Formula	Symmetry	System	Functional	Peak figure of merit with holes at 900 K for the lattice scaled from 300 K
Al2Ba3Sb4	C2/c	temperature: 300	derived from AMSET without the carriers' screening of phonons (r2SCAN's bands fitted to HSE06's, with spin-orbit coupling), and from the phonons' Boltzmann equation (r2SCAN)	0.74
ordered Mg0.25Zn0.75Sb	P2_1	temperature: 300	derived from AMSET without the carriers' screening of phonons (r2SCAN's bands fitted to HSE06's, with spin-orbit coupling), and from the phonons' Boltzmann equation (r2SCAN)	1.82
HgZnTe2	Pna21	-	derived from AMSET without the carriers' screening of phonons (r2SCAN's bands fitted to HSE06's, with spin-orbit coupling), and from the phonons' Boltzmann equation (r2SCAN)	1.60
CuPt-ordered Ga2AsP	R3m	-	derived from AMSET without the carriers' screening of phonons (r2SCAN's bands fitted to HSE06's, with spin-orbit coupling), and from the phonons' Boltzmann equation (r2SCAN)	0.27
cubic antiperovskite K3OI	-	temperature: 900, bands: hse06, carriers: holes, doping: 19	derived from AMSET without the carriers' screening of phonons (r2SCAN's bands fitted to HSE06's, with spin-orbit coupling), and from the phonons' Boltzmann equation (r2SCAN)	0.85
Rh3BiS6	P-31c	temperature: 900, bands: hse06, carriers: holes, doping: 19	derived from AMSET without the carriers' screening of phonons (r2SCAN's bands fitted to HSE06's, with spin-orbit coupling), and from the phonons' Boltzmann equation (r2SCAN+rVV10)	0.64
Ga2In2AuAg3Te8	P-4	temperature: 900, bands: hse06, carriers: holes, doping: 19	derived from AMSET without the carriers' screening of phonons (r2SCAN's bands fitted to HSE06's, with spin-orbit coupling), and from the phonons' Boltzmann equation (r2SCAN+rVV10)	3.73
CoTiLiSi	F-43m	temperature: 300	derived from AMSET without the carriers' screening of phonons (r2SCAN's bands fitted to HSE06's, with spin-orbit coupling), and from the phonons' Boltzmann equation (r2SCAN)	0.61